Within DFT-PBEsol, the (110) surface of Sr3Mg2 in P4/mmm (11.8 Å film) is found to have a γ_surf of 0.5 J/m^2.
The (010) surface plane of Y6RhZn5 in Cmmm (14.8-Å-thick slab) was studied in HISS (remark: doubtful: it includes the strain energy of another functional's geometry), where its γ_surf equals 1.2 J/m^2.
The (10-10) surface plane of MoPt5 in P-62m (12.4-Å-thick slab) was studied in DFT-PBEsol, where its γ_surf equals 2.3 J/m^2.
Within DFT-r2SCAN, the (11-20) surface of SnGeSeTe in R3m (8.4 Å film) is found to have a γ_surf of 0.2 J/m^2.
The (101) surface plane of LuAg4 in I4/m (10.5-Å-thick slab) was studied in DFT-HSE06 (remark: doubtful: it includes the strain energy of another functional's geometry), where its γ_surf equals 1.3 J/m^2.
Within HISS, the (100) surface plane of LaZnAl in Pnma (11.5-Å-thick slab) (remark: doubtful: it includes the strain energy of another functional's geometry) is found to have a γ_surf of 1.3 J/m^2.
The (11-20) surface plane of Hg2Zn3Se2Te3 in R3m (4.3-Å-thick slab) was studied in PBEsol+U (remark: doubtful: it includes the strain energy of another functional's geometry), where its γ_surf equals 0.2 J/m^2.
Within DFT-HSE06, the (11-20) surface plane of YTlGeBr6 in P312 (10.8-Å-thick slab) is found to have a γ_surf of 0.1 J/m^2.
Within DFT-PBEsol, the (110) surface plane of VCrRuGa in F-43m (8.4-Å-thick slab) (remark: doubtful) is found to have a γ_surf of 2.3 J/m^2.
Within HSEsol, the (001) surface plane of Sb5Se8 in F-43m (11.7-Å-thick slab) (remark: doubtful: it includes the strain energy of another functional's geometry) is found to have a γ_surf of 0.1 J/m^2.
The (100) surface plane of IrSbS in Pca21 (12.1-Å-thick slab) was studied in r2SCAN+D3(BJ), where its γ_surf equals 1.6 J/m^2.
The (001) surface plane of Ba2SnTe3 in C2/c (9.0-Å-thick slab) was studied in PET-OMAD-S (machine-learned potential), where its γ_surf equals 0.3 J/m^2.